| crystal | space group | case | functional | result |
|---|---|---|---|---|
| Ca$_{3}$SrO$_{4}$ | Pm$\bar{3}$m | H$_{\mathrm{i}}$ | HSE06 | (−1/+1) CTL above the VBM 3.46 eV; (−1/+1) CTL below the CBM 1.57 eV |
| potassium thioarsenate (K$_{3}$AsS$_{4}$) | Pnma | (011) facet, terminated by a half-occupied layer of S over S, from the bulk band edges | r²SCAN+rVV10 | valence band maximum below the vacuum level 5.76 eV |
| Cu2GaAlTe4 | I-42m | (101) surface, ending in Ga over Te, from the bulk band edges | r²SCAN+rVV10 | electron affinity χ 4.39 eV |
| Hf$_{2}$CN$_{4}$ | P$\bar{3}$m1 | Hf$_{\mathrm{i}}$ | HSE06 | (−2/−1) CTL above the VBM 3.11 eV; (−2/−1) CTL below the CBM 0.44 eV |